Computed values

compound, case, method, remark, mean nearest-neighbour distance of oxygen [Å], magnitude of the O off-centring from the lattice site [Å], ⟨d_NN⟩ of the replaced atom in the pure host [Å]
2H-WSe2 (P63/mmc) with O on 1% of the Se sites (3.2×10²⁰ cm⁻³), "bulk layered crystal, periodic array of neutral dopants, at the undoped r2SCAN+rVV10 lattice, site symmetry 3m", r²SCAN+rVV10, not checked against measurements, 2.077, 0.68, 2.533